First-principles data

Ga₄TeSeS₂ (P3m1), V_Se×, pure-element reservoirs, 32-atom supercell by PBE+D3(BJ) => E$_f$ 2.90 eV
Sn2Si4C5Ge (P3m1), Bi substituting for Si (site 4 of 4), 25% Bi by PBEsol => density of electronic states g(E) within roughly 0.4 eV on either side of the Fermi level 0.056 states/eV per atom
ordered In$_{0.5}$Ga$_{0.5}$Sb (010) (Cm, #8), d$_{slab}$ = 14.1 Å by r2SCAN => density of electronic states g(E) within roughly 0.2 eV on either side of the Fermi level 0.376 states/eV per atom
La2Y2Sc3AlO12 (P-4) by PBEsol => calculated density 5.606 g cm⁻³, average nearest-neighbor distance 2.055 Å, a 5.508 Å, c-axis length 7.902 Å, mean interatomic distance between aluminum and its 6 nearest neighbouring atoms 1.922 Å, mean interatomic distance between scandium and its 6 nearest neighbouring atoms 2.046 Å